Task: estimate the PBEsol result for CrWCu8 (space group P2/m) (remark: doubtful: the cell and its end members may not have kept one structure).
Answer: mixing enthalpy with respect to R-3m WCu4 and R-3m CrCu4 -11.78 meV atom⁻¹